Simulation summary

| compound | case | theory | remark | result |
|---|---|---|---|---|
| interstitial O at the coincidence interface of Al3Sc(111) with O-terminated α-quartz SiO2(0001) | one solute per 0.87 nm² of interface, lattice-matched at 3:4 surface cells with a 30° twist, mismatch strain of 1.7% and 1.7% taken up by SiO2 | RPBE | the same calculation in r2SCAN missed its lab check; an idealized interface, with no sites tried inside the SiO2; the partner has distorted; a lower structure may exist; the conductor would break within itself first; the fracture surfaces are metastable; the bare oxygen-rich face may have a lower form | ΔW_sep per solute atom (Rice-Wang), solute on the Al3Sc fracture surface, negative for embrittlement 0.48 eV |
| anatase TiO2 | Mo interstitial | G0W0@r2SCAN + r2SCAN relaxation energies | a lower state may be missing; less sure for a partly filled d or f shell; the host's gap is unsure; not converged with the cell's size; not checked against measurements | E(+3/+2) - E_VBM 2.84 eV |
| gaseous Lu(OH)2 | name: dihydroxolutetium | ωB97X-D3(BJ) | - | Hirshfeld charge q(Lu) 0.60 e; Hirshfeld charge on each OH ligand -0.30 e; Hirshfeld atomic spin population of lutetium 0.96; Hirshfeld spin population per hydroxo ligand 0.02 |
| a free-standing (011) film of 8 cation layers cut from monoclinic (P21/c) Hf0.5Zr0.5O2 | Hf and Zr in alternate planes, with 2 H2O taken up on each face per 38 Å² cell | r2SCAN+rVV10 | not checked against measurements; sensitive to the arrangement of H | cation sublattice layer spacing L7–L8 (L1 at the face with the higher vacuum level E_vac) 1.553 Å |